Calculations on the etch step (*Si)3Si(CH3) + HCl(g) → (*Si)2SiCl(CH3) + *SiH (HCl breaking the Si-Si back bond) on H-terminated Si(111) (one H per surface Si atom) (1.15 nm² cell) with HSE06-D3(BJ)//r2SCAN+rVV10 with a ωB97M-V cluster correction (remark: not checked against measurements) yield an adsorption energy E_ads before reaction (negative = exothermic) of -0.15 eV and a product energy minus the sum of the isolated reactant energies of 0.13 eV.

With ωB97M-V//r2SCAN+rVV10, we obtain for the ligand transfer F* + HCOOH → HCOO* + HF, which hands HCOO to a top Mg atom (originally bonded to 5 F) on MgF2(110) (1.58 nm² cell) (remark: not checked against measurements) an E_ads before reaction (negative = bound) of -1.49 eV, a reaction energy from the separated reactants to the separated products of -0.42 eV, an energy of the adsorbed products relative to the separated reactants, before desorption of -1.60 eV and a desorption energy of the product molecule of 1.17 eV.

Calculations on the reaction AsH2C(CH3)3(g) → AsHC(CH3)3* + H* (dissociative adsorption) at the two atoms of one dimer (bare As and bare As) on clean GaAs(001) with the β2(2×4) reconstruction (the dimer is a top one, 2.55 nm² cell) with rev-vdW-DF2//r2SCAN+rVV10 (remark: not checked against measurements; the adsorbed state is at another site) yield an E_ads before reaction (negative = bound) of -0.93 eV.

With RPBE//r2SCAN+rVV10, we obtain for the etch step (*Ge)3GeH + NF2(g) → (*Ge)3Ge• + NHF2(g) (NF2• taking H) on H-terminated Ge(111) (one H per surface Ge atom) (1.25 nm² cell) (remark: not checked against measurements) an adsorption energy E_ads before reaction (negative = exothermic) of 0.08 eV, a reaction energy from separated reactants to separated products of -0.23 eV, a reaction energy ΔE_r (free reactants to adsorbed products, desorption excluded) of -0.13 eV and a desorption energy E_des of the volatile product of -0.10 eV.

Calculations on the etch step (*O)2SiF2 + HCl(g) → (*O)SiClF2 + *OH (HCl breaking the Si-O back bond; once the site has reacted with 1 HF) on (101) face of α-cristobalite SiO2 carrying 4.9 NH2 per nm² (1.63 nm² cell) with RPBE//r2SCAN+rVV10 (remark: not checked against measurements; a proton is already shared or passed in the adsorbed state; the surface is metastable, as it has a lower form) yield an adsorption energy E_ads before reaction (negative = exothermic) of -0.29 eV.

With ωB97M-V//r2SCAN+rVV10 with a CCSD(T) cluster correction, we obtain for the reaction N-H* + SbCl3 → N-SbCl2* + HCl (first ligand exchange) on beta-Si3N4 (0001) surface, 6.0 NH2/nm² + 6.0 NH/nm² (1.50 nm² cell) (remark: not checked against measurements) an E_ads before reaction (negative = bound) of -1.29 eV and a reaction energy from separated reactants to separated products of 0.21 eV.

With rev-vdW-DF2//r2SCAN+rVV10, we obtain for the reaction O-H* + Mn(iPr-amd)2 → O-Mn(iPr-amd)* + HiPr-amd (first ligand exchange; iPr-amd = N,N'-diisopropylacetamidinato) on hydroxylated monoclinic HfO2(-111) surface with terminal and bridging OH densities of 2.3 and 2.3 nm⁻², respectively (1.31 nm² cell) (remark: not checked against measurements) an E_ads before reaction (negative = bound) of -1.45 eV, a reaction energy from separated reactants to separated products of -0.86 eV, an E_rxn at the most stable site found (separated products vs. separated reactants) of -0.88 eV, an E(adsorbed products) − E(separated reactants), before desorption of -1.64 eV and a desorption energy E_des (gaseous product) of 0.78 eV.